| Formula | Symmetry | Method | Result |
|---|---|---|---|
| PtGeO₄ | P2/m, monoclinic | r²SCAN | nearest neighbours (Ge–O) 1.88 Å; nearest neighbours (Pt–O) 1.99 Å |
| Tl₂InMoF₆ (thallium indium molybdenum fluoride) | Pmmn, orthorhombic | r2SCAN+U | nearest neighbours (Mo–F) 2.04 Å; nearest neighbours (In–F) 2.32 Å; nearest neighbours (Tl–F) 2.65 Å |
| Eu₃Pd₂ intermetallic | R3̄, rhombohedral | r²SCAN | nearest neighbours (Pd–Pd) 2.90 Å; nearest neighbours (Eu–Pd) 2.99 Å |
| Fr₂IF | P4/nmm, tetragonal | r2SCAN+rVV10 | nearest neighbours (Fr–F) 2.78 Å; nearest neighbours (Fr–I) 4.01 Å |
| Sc₂HfGa₆ intermetallic | P6/mmm, hexagonal | r²SCAN | nearest neighbours (Ga–Ga) 2.46 Å; nearest neighbours (Hf–Ga) 2.96 Å; nearest neighbours (Sc–Ga) 2.96 Å |
| V₆CrRh intermetallic | Cmmm, orthorhombic | r²SCAN | nearest neighbours (V–Cr) 2.50 Å; nearest neighbours (V–V) 2.54 Å; nearest neighbours (V–Rh) 2.58 Å |
| YMg₄Cu intermetallic | Pmma, orthorhombic | r²SCAN | nearest neighbours (Mg–Cu) 2.63 Å; nearest neighbours (Y–Cu) 2.96 Å |
| HfV₂Ga₄ intermetallic | I4/mmm, tetragonal | r²SCAN | nearest neighbours (Ga–Ga) 2.53 Å; nearest neighbours (V–V) 2.60 Å; nearest neighbours (Hf–Ga) 2.75 Å |
| Zr₆Zn₅In intermetallic | Immm, orthorhombic | r²SCAN | nearest neighbours (Zr–Zn) 2.86 Å; nearest neighbours (Zr–In) 2.97 Å |
| Rb₂SrPaS₄ (rubidium strontium protactinium sulfide) | P2/m, monoclinic | r2SCAN+rVV10 | nearest neighbours (Pa–S) 2.72 Å; nearest neighbours (Sr–S) 2.97 Å; nearest neighbours (Rb–S) 3.26 Å |
| Ra₂SrSc₂O₆ (radium strontium scandium oxide) | I4/mmm, tetragonal | r²SCAN | nearest neighbours (Sc–O) 1.98 Å; nearest neighbours (Sr–O) 2.64 Å; nearest neighbours (Ra–O) 2.83 Å |
| KFeHBP₂O₉ | P1̄, triclinic | r2SCAN+U | nearest neighbours (H–O) 0.97 Å; nearest neighbours (B–O) 1.46 Å; nearest neighbours (P–O) 1.51 Å; nearest neighbours (Fe–O) 1.97 Å; nearest neighbours (K–O) 2.78 Å |